Simulation summary

compound  space group  case  theory  remark  formation enthalpy [eV]  experiment
Ga₂Ag  P4/mmm  neutral point defect Hᵢ, supercell size: 24 atoms, chemical potential limit: Ga-rich  MACE-MPA-0 (machine-learned potential)  -  0.6  -
WSTe  P3m1  neutral point defect V_{Te} (site 3 of 4), 36-atom cell, chemical potentials of the pure elements  PET-OMAD-S (machine-learned potential)  doubtful: it includes the strain energy of another functional's geometry  2.1  -
AlGaSb₂  R3m  neutral point defect V_{Sb} (next to 1 Al and 3 Ga), 28-atom cell, chemical potentials of the pure elements  PET-MAD-S 1.6+D3(BJ) (machine-learned potential)  -  3.7  -
La₄Se₃O₄  Amm2  neutral point defect V_{La} (site 2 of 3), 33-atom cell, chemical potentials of the pure elements  optB86b-vdW  doubtful: it includes the strain energy of another functional's geometry  10.1  -
NiAs-type NiTe  -  neutral point defect Bᵢ, +0.5% biaxial (0001) strain, 32-atom supercell, Te-rich conditions  PBEsol  -  2.8  -
Ti₂ZrPb₃O₉  P4mm  neutral point defect V_{O} (site 4 of 6), 30-atom cell, chemical potentials of the pure elements  SevenNet-0 (machine-learned potential)  -  4.6  -
Ge2Si  P3m1  neutral Ge-on-Si antisite (site 4 of 4), 48-atom cell, Ge-rich  LDA  doubtful: it includes the strain energy of another functional's geometry  0.1  -
GaF3  R-3c  neutral F interstitial, 32-atom cell, F-rich  PBEsol  -  1.8  -
Al₁₀MoW  P312  neutral point defect W_{Al} (site 5 of 5), 36-atom cell, chemical potentials of the pure elements  vdW-DF-cx  doubtful: it includes the strain energy of another functional's geometry  1.3  -
TiZr₂Hf₂N₅  C2/m  neutral point defect V_{N} (next to 2 Hf, 1 Ti and 3 Zr), 30-atom cell, chemical potentials of the pure elements  r2SCAN  -  3.7  -
CoNi3Si8  Pmmm  neutral Si vacancy (next to 4 Ni), 24-atom cell, from the pure elements  PW91  -  1.3  -
RuB₂  Pmmn  neutral point defect Hᵢ, supercell size: 24 atoms, chemical potential limit: B-rich  PET-MAD-S 1.6 (machine-learned potential)  -  1.5  -
AlIn₂ScN₄  C2/m  neutral point defect Al_{In}, 32-atom cell, chemical potentials of the pure elements  PBEsol  -  -2.5  -
Al₄Cu₃  C2/m  neutral point defect Al_{Cu} (next to 7 Al and 5 Cu), supercell size: 35 atoms, chemical potential limit: Al-rich  PBE  -  0.2  -
novgorodovaite (CaCH₂O₃Cl)  -  neutral point defect V_{Cl}, 32-atom cell, chemical potentials of the pure elements  PBE  doubtful: it includes the strain energy of another functional's geometry  3.6  -
In₄Te₂SeS  P3m1  neutral point defect V_{In} (site 1 of 4), 32-atom cell, chemical potentials of the pure elements  PBE+D3(BJ)  -  2.5  -
InGaN2  P3m1  neutral Ga vacancy (site 1 of 3), 36-atom cell, from the pure elements  MACE-MPA-0 (machine-learned potential)  -  6.1  -
Mg2CdZnO4  P3m1  neutral Mg vacancy (site 2 of 2), 32-atom cell, from the pure elements  SevenNet-0 (machine-learned potential)  -  7.3  -
W₄VGe₃Si₇  Cm  neutral point defect Vac_{Si} (site 3 of 7), 30-atom cell, chemical potentials of the pure elements  PET-MAD-S 1.6 (machine-learned potential)  -  1.8  -
BiSc₂O₄Cl  P4/mmm  neutral point defect V_{Cl}, 32-atom cell, chemical potentials of the pure elements  PBEsol  -  4.3  -
ZrHf₄C₅  C2/m  neutral point defect V_{Hf} (site 2 of 2), 30-atom cell, chemical potentials of the pure elements  PBEsol  -  9.7  -
SnZrBa₂O₆  Fm3̄m  neutral point defect V_{Ba}, 40-atom cell, chemical potentials of the pure elements  PBE  -  8.3  -
SnGe₃  P3m1  neutral point defect V_{Ge} (next to 4 Ge), supercell size: 36 atoms, chemical potential limit: Ge-rich  PET-OMat-S (machine-learned potential)  -  1.4  -
Cu  Fm-3m  neutral Cu vacancy, 27-atom cell, from the pure elements  GFN1-xTB (tight binding)  -  0.2  Cu (Fm-3m): vacancy formation energy 1.28 eV (monovacancy)
Pb₄TeSe₃  Pm3̄m  neutral point defect Hᵢ, 32-atom cell, chemical potentials of the pure elements  PET-OMAD-S (machine-learned potential)  -  0.9  -
spinel MnSc₂Se₄  -  neutral point defect V_{Se}, 28-atom cell, chemical potentials of the pure elements  MACE-MPA-0 (machine-learned potential)  -  2.9  -
Mo₂TaN₃  Pmm2  neutral point defect V_{N} (site 3 of 4), 24-atom cell, chemical potentials of the pure elements  rev-vdW-DF2  doubtful: it includes the strain energy of another functional's geometry  1.8  -
GaIn₂N₃  P3m1  neutral point defect V_{Ga} (site 1 of 2), 36-atom cell, chemical potentials of the pure elements  PET-OMat-S+D3(BJ) (machine-learned potential)  -  6.4  -
Mg₃CdO₄  Pm  neutral point defect V_{Cd}, 32-atom cell, chemical potentials of the pure elements  MACE-MPA-0 (machine-learned potential)  -  3.5  -
diamond-cubic Ge  Fd-3m  neutral H interstitial, 32-atom cell, from the pure elements  LDA  doubtful: it includes the strain energy of another functional's geometry  1.3  -
Ga₃InN₄  P3m1  neutral point defect V_{In}, 32-atom cell, chemical potentials of the pure elements  PET-OMat-S (machine-learned potential)  -  5.3  -
Ag₅Au₃  P6̄m2  neutral point defect V_{Ag} (site 2 of 3), supercell size: 24 atoms, chemical potential limit: Ag-rich  r2SCAN  doubtful: it includes the strain energy of another functional's geometry  0.8  -